Simulation summary

compound, space group, system, theory, remark, result
(100) orthorhombic Na2LiTe3 surface, Cmcm, 14.1-Å-thick slab, DFT-PBEsol, -, N(E) within ~0.2 eV of E_F 0.363 states/eV per atom
hexagonal AlB2 (aluminium diboride), P6/mmm, -, RPBE, -, N(E) within ~0.2 eV of E_F 0.123 states/eV per atom
L12 Ni3Fe, Pm-3m, "(111) surface, 8.2 Å film", DFT-PBE, doubtful, N(E) within ~0.2 eV of E_F 0.857 states/eV per atom; spin polarization near E_F -68.54 %
(110) tetragonal TaVC2 surface, P4/mmm, 10.8-Å-thick slab, DFT-r2SCAN, -, N(E) within ~0.2 eV of E_F 0.515 states/eV per atom
ZnNiTe2, P-3m1, "(10-10) surface, 14.6 Å film", DFT-PBE, -, N(E) within ~0.2 eV of E_F 0.587 states/eV per atom
monoclinic HfVSe4, C2/m, -, rSCAN, -, N(E) within ~0.2 eV of E_F 0.335 states/eV per atom; spin polarization near E_F 62.77 %; maximum atom-resolved spin moment 1.401 μ_B
TiSi, -, "(010) film, about 10 Å thick", DFT (LDA), -, N(E) within ~0.2 eV of E_F 0.702 states/eV per atom
corundum-type Ti2O3, R-3c, "(0001) surface, 9.3 Å film", DFT-PBE, -, N(E) within ~0.2 eV of E_F 1.049 states/eV per atom
tetragonal Hf2Au, I4/mmm, -, DFT-PBEsol, -, N(E) within ~0.2 eV of E_F 0.363 states/eV per atom; Fermi velocity averaged over the Fermi surface 4.914 10⁵ m/s
(001) monoclinic NiAu surface, C2/m, 17.1-Å-thick slab, vdW-DF-C09, -, N(E) within ~0.2 eV of E_F 1.277 states/eV per atom; spin polarization near E_F -61.74 %; maximum atom-resolved spin moment 0.524 μ_B
(100) tetragonal Y3Al2 surface, P42/mnm, 12.4-Å-thick slab, DFT-r2SCAN, -, N(E) within ~0.2 eV of E_F 1.012 states/eV per atom
(100) FeB-type hafnium monosilicide surface, -, 10.3-Å-thick slab, DFT-PBEsol, -, N(E) within ~0.2 eV of E_F 0.491 states/eV per atom
RuIrGeSi, P4mm, "(110) surface, 6.2 Å film", DFT-PBEsol, -, N(E) within ~0.2 eV of E_F 0.612 states/eV per atom
PbSi2Ge3, Imm2, -, DFT-PBEsol, -, N(E) within ~0.2 eV of E_F 0.078 states/eV per atom
ZrN, P63/mmc, "(10-10) surface, 11.1 Å film", DFT-PBEsol, -, N(E) within ~0.2 eV of E_F 0.382 states/eV per atom
(110) β-tin elemental silicon surface, -, 11.9-Å-thick slab, WC, "doubtful: the k-mesh, or the interpolation on it, may be too coarse", N(E) within ~0.2 eV of E_F 0.428 states/eV per atom
monoclinic Li4Mg, C2/m, -, DFT-PBEsol, -, N(E) within ~0.2 eV of E_F 0.502 states/eV per atom
trigonal NbVN2, P3m1, -, DFT-PBEsol, -, N(E) within ~0.2 eV of E_F 0.534 states/eV per atom; Fermi velocity averaged over the Fermi surface 2.717 10⁵ m/s
monoclinic TaSnS4, P2/m, "isolated sheet, layer count 2", r2SCAN+D3(BJ), -, N(E) within ~0.2 eV of E_F 0.410 states/eV per atom
tetragonal ordered Ta2Se0.5S0.5, P4mm, "isolated sheet, 1 ML", DFT (LDA), -, N(E) within ~0.2 eV of E_F 0.635 states/eV per atom
hexagonal TaSe2 (tantalum(IV) selenide), P63/mmc, "isolated sheet, layer count 4", PBE+D3(BJ), -, N(E) within ~0.2 eV of E_F 0.768 states/eV per atom
LaRu2P2, I4/mmm, "(101) surface, 7.6 Å film", PW91, -, N(E) within ~0.2 eV of E_F 0.782 states/eV per atom
WMo2, -, "(010) surface slab, ~9 Å thick ({110} of the parent cubic lattice), outermost Mo replaced by Ru", vdW-DF, -, N(E) within ~0.2 eV of E_F 1.283 states/eV per atom
(0001) rhombohedral elemental bismuth surface, R-3m, 7.8-Å-thick slab, WC, doubtful, N(E) within ~0.2 eV of E_F 0.114 states/eV per atom